the MnP-type NiSi(010) / CsCl-type RhAl(110) junction, listed from the bottom up, matched at 4:9 surface cells, strained by up to 2.1%, each crystal's close-packed rows turned from the last one's by 9°; r2SCAN (remark: an idealized interface); interlayer spacing (between the lower NiSi and the upper RhAl): 2.12 Å; shortest Si–Al distance across the lower NiSi/upper RhAl interface: 2.48 angstrom; shortest Si–Rh distance across the lower NiSi/upper RhAl interface: 2.31 angstrom; shortest Ni–Al distance across the lower NiSi/upper RhAl interface: 2.39 angstrom; shortest Ni–Rh distance across the lower NiSi/upper RhAl interface: 2.55 angstrom
the bcc Mo(110) / fcc Ir(111) junction, listed from the bottom up, matched at 14:15 surface cells, strained by up to 1.1%, each crystal's close-packed rows turned from the last one's by 11°; r2SCAN (remark: an idealized interface); out-of-plane layer separation Δz across the Ir-on-Mo interface: 2.29 angstrom; d_min(Mo–Ir) across the lower Mo/upper Ir interface: 2.48 angstrom
the MnP-type NiSi(010) / CsCl-type NiAl(110) junction, listed from the bottom up, matched at 3:8 surface cells, strained by up to 2.8%, each crystal's close-packed rows turned from the last one's by 6°; r2SCAN (remark: an idealized interface; a lower structure may exist); interlayer spacing (between the lower NiSi and the upper NiAl): 2.07 Å; shortest Si–Al distance across the lower NiSi/upper NiAl interface: 2.51 angstrom; shortest Si–Ni distance across the lower NiSi/upper NiAl interface: 2.25 angstrom; shortest Ni–Al distance across the lower NiSi/upper NiAl interface: 2.35 angstrom; shortest Ni-Ni distance (between the lower NiSi and the upper NiAl): 2.52 Å
fcc Ir(111) / Mo-terminated A15 Mo3Si(001) junction, bottom layer named first, 15:4 surface-cell coincidence, residual strain ≤ 1.1%, close-packed rows at 14° to those of the preceding crystal; r2SCAN (remark: an idealized interface); d_int between the lower Ir and the upper Mo3Si: 0.14 angstrom; nearest-neighbour Ir–Si distance from the lower Ir to the upper Mo3Si: 2.32 angstrom; nearest-neighbour Ir–Mo distance from the lower Ir to the upper Mo3Si: 2.51 angstrom
fcc Cu(111) / L12 Al3Sc(111) junction, bottom layer named first, 16:3 surface-cell coincidence, residual strain ≤ 0.5%, close-packed rows at 30° to those of the preceding crystal; r2SCAN (remark: an idealized interface); d_int between the lower Cu and the upper Al3Sc: 2.22 angstrom; nearest-neighbour Cu–Al distance from the lower Cu to the upper Al3Sc: 2.40 angstrom; nearest-neighbour Cu–Sc distance from the lower Cu to the upper Al3Sc: 2.58 angstrom
the W2N (fcc metal with ordered N in half of its octahedral holes)(001) / fcc Ir(111) junction, listed from the bottom up, matched at 5:15 surface cells, strained by up to 2.1%, each crystal's close-packed rows turned from the last one's by 4°; r2SCAN (remark: an idealized interface; a lower structure may exist); interlayer spacing (between the lower W2N and the upper Ir): 2.37 Å; shortest N–Ir bond length across the W2N(bottom)/Ir(top) interface: 2.74 angstrom; shortest W–Ir bond length across the W2N(bottom)/Ir(top) interface: 2.46 angstrom
hcp Ru(0001) / C49 ZrSi2(001) junction, bottom layer named first, 17:4 surface-cell coincidence, residual strain ≤ 1.9%, close-packed rows at 11° to those of the preceding crystal; r2SCAN (remark: an idealized interface); d_int between the lower Ru and the upper ZrSi2: 2.06 angstrom; nearest-neighbour Ru–Si distance from the lower Ru to the upper ZrSi2: 2.30 angstrom; nearest-neighbour Ru–Zr distance from the lower Ru to the upper ZrSi2: 2.50 angstrom
hcp Ru(0001) / 12 atomic planes of O-terminated rutile RuO2(100) / hcp Ru(0001) junction, listed bottom to top, 12:5:12 surface-cell match, strain ≤ 3%, close-packed rows parallel; r2SCAN (remark: an idealized interface; a layer is distorted or partly rebuilt; a lower structure may exist); interlayer spacing between the RuO2 and the upper Ru: 1.52 angstrom; shortest O–Ru interatomic distance at the upper Ru/RuO2 interface: 1.99 angstrom; shortest Ru-Ru distance (between the RuO2 and the upper Ru): 2.46 Å
the B20 CoSi(001) / 7 atomic planes of N-terminated rock-salt TiN(111) / B20 CoSi(001) junction, listed from the bottom up, matched at 5:12:5 surface cells, strained by up to 2.4%, each crystal's close-packed rows turned from the last one's by 7° then 7°; r2SCAN (remark: an idealized interface); interfacial separation between TiN and the underlying CoSi: 1.99 angstrom; smallest silicon-nitrogen distance between the lower CoSi and the TiN: 1.78 angstrom; smallest silicon-titanium distance between the lower CoSi and the TiN: 2.76 angstrom; smallest cobalt-nitrogen distance between the lower CoSi and the TiN: 1.86 angstrom; smallest cobalt-titanium distance between the lower CoSi and the TiN: 2.64 angstrom
hcp Ru(0001) / 1 atomic plane of rock-salt TiN(001) / hcp Ru(0001) junction, stack listed bottom to top, 16:11:16 surface unit cells, maximum strain 2.1%, twist between close-packed rows of successive crystals 4° then 4°; r2SCAN (remark: an idealized interface; a layer is distorted or partly rebuilt; a lower structure may exist); interlayer spacing between the TiN and the upper Ru: 2.36 angstrom; shortest N–Ru interatomic distance at the upper Ru/TiN interface: 1.99 angstrom; shortest Ti–Ru interatomic distance at the upper Ru/TiN interface: 2.50 angstrom
fcc Rh(111) / 4 atomic planes of fcc Ir(111) / fcc Rh(111) junction, bottom layer first, strain ≤ 0.8%, close-packed directions parallel, both leads aligned; r2SCAN (remark: an idealized interface; a lower structure may exist); Rh–Ir interlayer distance (Rh underneath): 2.21 angstrom; shortest Rh–Ir distance across the interface between the lower Rh and the Ir layer: 2.70 angstrom
bcc W(110) / one sheet of 2H-MoS2 / bcc W(110) junction, listed bottom to top, matched 6:5:6 in surface cells, largest strain 1.2%, twist angles 19° then 19° between close-packed rows of neighbouring layers, using the sheet's zigzag rows; r²SCAN+rVV10 (remark: an idealized interface); interlayer spacing (between the 2H-MoS2 and the upper W): 2.21 Å; shortest S-W distance (between the 2H-MoS2 and the upper W): 2.42 Å; shortest Mo-W distance (between the 2H-MoS2 and the upper W): 3.74 Å